First-principles data

Q: What does DFT (PBEsol) give for Cd4MnSeTe4 (R3m) (remark: not the ground state)?
A: The net magnetic moment μ is 0.5 μB/atom.